Simulation summary

Within DFT-PBEsol, the band of the Ge-H stretch of GeH2 bonded to two Si (the higher in wavenumber of 2 such; one mode per cell) at the reacting site before the step Cl* + H* → HCl(g) (with one atom from each of two neighbouring top atoms that aren't dimerised (SiH-Cl and GeH-H); each site atom also has an outer H) on Si(001)-2×1 with all other surface sites capped by H (cell covering 2.4 square nanometres) is found to have a mean internuclear distance r of the bonds taking part in the stretch of 1.537 Å.
Within rev-vdW-DF2, the band of the O-H stretch of OH bonded to Si (one mode per cell) at the reacting site after the step O-HfCl3* + H2O → O-HfCl2(OH)* + HCl (earlier: HfCl4 binds at O-H and loses Cl as HCl) on OH-terminated α-cristobalite SiO2(101) with 4.9 single Si-OH groups per nm² (cell covering 1.6 square nanometres) (remark: the product may have lower forms) is found to have a mean internuclear distance r of the bonds taking part in the stretch of 0.974 Å.
Within DFT-PBEsol, the band of the C-H stretch of CH bonded to two C (the higher in wavenumber of 2 such; one mode per cell) at the reacting site after the step O-H* + Hf(MeCp)2Me(OMe) → O-Hf(MeCp)2(OMe)* + CH4 on hydroxyl-terminated α-Al2O3(0001) (15.3 μ-OH/nm²) (cell covering 1.4 square nanometres) (remark: the product may have lower forms) is found to have a mean internuclear distance r of the bonds taking part in the stretch of 1.093 Å.
Within DFT-PBEsol, the band of the N-H stretch of weakly hydrogen-bonded NH bonded to two Si (2 modes per cell) at the reacting site before the step N-H* + MoCl5 → N-MoCl4* + HCl on β-Si3N4(0001) with 6.0 NH2/nm² and 6.0 NH/nm² (cell covering 1.5 square nanometres) is found to have a mean internuclear distance r of the bonds taking part in the stretch of 1.040 Å.
Within r2SCAN+rVV10, the band of the Ge-O stretch of OH bonded to Ge (one mode per cell) at the reacting site after the step O-H* + Hf(NMe2)4 → O-Hf(NMe2)3* + HNMe2 on Ge(100)-(2×1) surface made up of H–Ge–Ge–OH dimers with all OH groups on one side of the row (cell covering 1.3 square nanometres) (remark: the product may have lower forms) is found to have a mean internuclear distance r of the bonds taking part in the stretch of 1.789 Å and a longitudinal Cartesian force constant between the bonded atoms of 19.5 eV/Å².